Within DFT (PBEsol), ZnAuGe (F-43m) is found to have a single-crystal elastic constant C44 of 22.06 GPa, a Poisson's ratio (Voigt–Reuss–Hill average) of 0.430, a longitudinal sound velocity vl (polycrystalline) of 3.443 km s⁻¹, a transverse elastic wave velocity in the polycrystal of 1.208 km s⁻¹ and a θD from the mean sound velocity of 154.6 K.
Al3CuFe2 (P4/mmm) was studied in MACE-MPA-0 (machine-learned potential), where its single-crystal elastic constant C44 equals 117.4 GPa, its Poisson's ratio (Voigt–Reuss–Hill average) equals 0.269, its longitudinal sound velocity vl (polycrystalline) equals 6.570 km s⁻¹, its transverse elastic wave velocity in the polycrystal equals 3.692 km s⁻¹ and its θD from the mean sound velocity equals 533.4 K.
AgPdLa2Ge2 (P-6m2) was studied in SevenNet-l3i5 (machine-learned potential), where its single-crystal elastic constant C44 equals 27.61 GPa, its Poisson's ratio (Voigt–Reuss–Hill average) equals 0.332, its longitudinal sound velocity vl (polycrystalline) equals 3.844 km s⁻¹, its transverse elastic wave velocity in the polycrystal equals 1.926 km s⁻¹ and its θD from the mean sound velocity equals 223.4 K.
InZnMg (P-6m2) was studied in PET-OMat-S (machine-learned potential), where its single-crystal elastic constant C44 equals 9.03 GPa, its Poisson's ratio (Voigt–Reuss–Hill average) equals 0.421, its longitudinal sound velocity vl (polycrystalline) equals 3.390 km s⁻¹, its transverse elastic wave velocity in the polycrystal equals 1.250 km s⁻¹ and its θD from the mean sound velocity equals 152.7 K.
Within PET-OMat-S (machine-learned potential), InAl4N5 (I-4) is found to have a single-crystal elastic constant C44 of 152.1 GPa, a Poisson's ratio (Voigt–Reuss–Hill average) of 0.249, a Vickers hardness (empirical model) of 15.99 GPa, a longitudinal sound velocity vl (polycrystalline) of 8.682 km s⁻¹, a transverse elastic wave velocity in the polycrystal of 5.017 km s⁻¹ and a θD from the mean sound velocity of 733.4 K.
Hf4NiSi (P4/mcc) was studied in PET-OMat-S (machine-learned potential), where its single-crystal elastic constant C44 equals 54.05 GPa, its Poisson's ratio (Voigt–Reuss–Hill average) equals 0.350, its longitudinal sound velocity vl (polycrystalline) equals 3.930 km s⁻¹, its transverse elastic wave velocity in the polycrystal equals 1.888 km s⁻¹ and its θD from the mean sound velocity equals 239.5 K.
CdS (P42/mnm) was studied in MACE-MPA-0 (machine-learned potential), where its single-crystal elastic constant C44 equals 12.96 GPa and its Poisson's ratio (Voigt–Reuss–Hill average) equals 0.370. When CdS (hexagonal, P63mc) is measured, the Poisson's ratio is 0.38 (293 K, polycrystal average from single-crystal data).
Within PET-OMAD-S (machine-learned potential), Ag2CaBaAs2 (P-3m1) is found to have a single-crystal elastic constant C44 of 29.39 GPa and a Poisson's ratio (Voigt–Reuss–Hill average) of 0.248.
CrTa3 (P4/mmm) was studied in MACE-MPA-0 (machine-learned potential), where its single-crystal elastic constant C44 equals 59.06 GPa, its Poisson's ratio (Voigt–Reuss–Hill average) equals 0.368, its longitudinal sound velocity vl (polycrystalline) equals 4.620 km s⁻¹, its transverse elastic wave velocity in the polycrystal equals 2.113 km s⁻¹ and its θD from the mean sound velocity equals 278.2 K.
Within MACE-MPA-0 (machine-learned potential), Zr3PtCu2Al3 (P-62m) is found to have a single-crystal elastic constant C44 of 74.63 GPa, a Poisson's ratio (Voigt–Reuss–Hill average) of 0.295, a longitudinal sound velocity vl (polycrystalline) of 5.094 km s⁻¹, a transverse elastic wave velocity in the polycrystal of 2.747 km s⁻¹ and a θD from the mean sound velocity of 353.2 K.
Within DFT (PBEsol), HgCd2S2Te (I-4m2) is found to have a single-crystal elastic constant C44 of 20.04 GPa, a Poisson's ratio (Voigt–Reuss–Hill average) of 0.369, a longitudinal sound velocity vl (polycrystalline) of 3.449 km s⁻¹, a transverse elastic wave velocity in the polycrystal of 1.569 km s⁻¹ and a θD from the mean sound velocity of 173.8 K.
HfZnO3 (R-3) was studied in SevenNet-0 (machine-learned potential), where its single-crystal elastic constant C44 equals 24.17 GPa, its highest phonon frequency at q = 0 for the cell used in the calculation equals 634.1 cm-1, its Poisson's ratio (Voigt–Reuss–Hill average) equals 0.402, its longitudinal sound velocity vl (polycrystalline) equals 4.934 km s⁻¹, its transverse elastic wave velocity in the polycrystal equals 2.001 km s⁻¹ and its θD from the mean sound velocity equals 295.8 K.
SiBiTe3 (P-31m) was studied in SevenNet-0+D3(BJ) (machine-learned potential), where its single-crystal elastic constant C44 equals 1.06 GPa and its Poisson's ratio (Voigt–Reuss–Hill average) equals 0.384.
Within r2SCAN+D3(BJ), Ge3SSe5 (P31m) is found to have a single-crystal elastic constant C44 of 9.32 GPa and a Poisson's ratio (Voigt–Reuss–Hill average) of 0.249.
Al2NiTa (P4/mmm) was studied in SevenNet-l3i5 (machine-learned potential), where its single-crystal elastic constant C44 equals 53.56 GPa, its Poisson's ratio (Voigt–Reuss–Hill average) equals 0.383, its longitudinal sound velocity vl (polycrystalline) equals 4.733 km s⁻¹, its transverse elastic wave velocity in the polycrystal equals 2.061 km s⁻¹ and its θD from the mean sound velocity equals 282.7 K.
Within PET-OMat-S (machine-learned potential), wurtzite AlAs (P63mc) is found to have a single-crystal elastic constant C44 of 34.45 GPa, a Poisson's ratio (Voigt–Reuss–Hill average) of 0.249, a longitudinal sound velocity vl (polycrystalline) of 5.800 km s⁻¹, a transverse elastic wave velocity in the polycrystal of 3.353 km s⁻¹ and a θD from the mean sound velocity of 386.6 K. In experiments on AlAs (F-43m), the Poisson's ratio is 0.27 and the longitudinal speed of sound is 5.7 km/s (approximate, derived from GaAs/AlAs superlattice line frequencies with elastic model, along growth axis, Raman folded acoustic phonons). In experiments on AlAs (sphalerite, F-43m), the Debye temperature is 400 K.